When a neutral tellurium vacancy in La3Bi2Te (P-3m1) (relative to the pure elements, supercell of 24 atoms) is calculated with r2SCAN+SOC (remark: doubtful: it includes the strain energy of another functional's geometry), the energy of formation is 4.66 eV.
We ran optB88-vdW on a neutral In-on-Ba antisite in Ba2Ag4InSn3 (P-4m2) (30-atom cell, from the pure elements) (remark: doubtful: it includes the strain energy of another functional's geometry) and found that its energy of formation is 2.60 eV.
When neutral titanium on the molybdenum site (next to 7 Nb and 1 Ti) in TiNb5Mo6 (Immm) (relative to the pure elements, supercell of 24 atoms) is calculated with PBEsol, the energy of formation is 0.17 eV.
We ran PET-OMat-S (machine-learned potential) on neutral strontium on the barium site in Ba4SrSn3O12 (Im-3m) (relative to the pure elements, supercell of 40 atoms) and found that its energy of formation is 0.31 eV.
We ran SevenNet-l3i5 (machine-learned potential) on a neutral palladium self-interstitial in RhPd3Ge4 (Pm) (relative to the pure elements, supercell of 32 atoms) and found that its energy of formation is 0.49 eV.
We ran PET-OMAD-S (machine-learned potential) on a neutral interstitial lithium atom in ordered In0.2Ga0.8P0.4As0.6 (I-4m2) (relative to the pure elements, supercell of 50 atoms) and found that its energy of formation is -0.67 eV.
We ran TM on a neutral Sc vacancy (4-fold site) in Sc5Se4 (I4/m) (27-atom cell, Sc-rich) (remark: doubtful: it includes the strain energy of another functional's geometry) and found that its energy of formation is 1.12 eV.
We ran PBEsol on neutral palladium on the copper site (next to 4 Cu and 8 Pt) in Pt2PdCu3 (P4/mmm) (relative to the pure elements, supercell of 54 atoms) and found that its energy of formation is 0.30 eV.
When a neutral oxygen vacancy in AgBi3O4Br2 (Amm2) (relative to the pure elements, supercell of 30 atoms) is calculated with r2SCAN+D3(BJ), the energy of formation is 3.45 eV.
When a neutral platinum self-interstitial in Zr4IrPt (P4/mcc) (relative to the pure elements, supercell of 24 atoms) is calculated with PBEsol, the energy of formation is 0.79 eV.
We ran PET-OMat-S (machine-learned potential) on a neutral V vacancy in HfZrVS6 (R3) (36-atom cell, from the pure elements) (remark: doubtful: it includes the strain energy of another functional's geometry) and found that its energy of formation is 5.06 eV.
When neutral palladium on the silver site (next to 8 Ba) in Ba6PdAg5 (C2/m) (relative to the pure elements, supercell of 36 atoms) is calculated with HSE06 (remark: doubtful: it includes the strain energy of another functional's geometry), the energy of formation is -0.94 eV.